Crystal & System & Theory & Remark & Result \\
\hline
antipolar Pbca Hf0.5Zr0.5O2 (010) slab in vacuum (6 cation layers) & indexed on a 10.0 × 5.2 × 5.1 Å cell, Hf and Zr in alternate planes, in-plane lattice relaxed, with areas as cut, bare & one-shot HSE06 on r2SCAN+rVV10 orbitals and geometries & this method missed its lab check; the k-mesh can miss a band edge & ionisation energy from the bulk band edge (face with the higher vacuum level) 9.87 eV; bulk-based ionization potential (IP) of the surface with lower E_vac 9.03 eV \\
a free-standing (110) film of 10 cation layers cut from monoclinic (P21/c) ZrO2 & bare & r2SCAN+rVV10 & the same calculation in HSE06 missed its lab check; the k-mesh can miss a band edge & ionisation potential from the bulk valence band maximum averaged over the two faces 6.10 eV \\
substrate-free HfO2 film 6 cation layers thick, cut parallel to the (100) plane of the monoclinic P21/c crystal & each surface carrying 4 added H2O per 27 Å² & r2SCAN+rVV10 & the same calculation in HSE06 missed its lab check; some molecules are loosely bound and turn easily; sensitive to the arrangement of H; the k-mesh can miss a band edge & ionisation potential from the bulk valence band maximum averaged over the two faces 7.74 eV \\
free-standing slab model of the anatase (I41/amd) TiO2 (110) surface containing 4 cation layers & without adsorbed species & one-shot HSE06 on r2SCAN+rVV10 orbitals and geometries & not checked against measurements; the k-mesh can miss a band edge & mean IE of the two faces 8.22 eV \\
a free-standing (11-20) film of 10 cation layers cut from wurtzite (P63mc) AlN & with 4 H2O taken up on each face per 27 Å² cell & one-shot HSE06 on r2SCAN+rVV10 orbitals and geometries & this method missed its lab check; some molecules are loosely bound and turn easily; sensitive to the arrangement of H; the k-mesh can miss a band edge & ionisation potential from the bulk valence band maximum averaged over the two faces 7.70 eV \\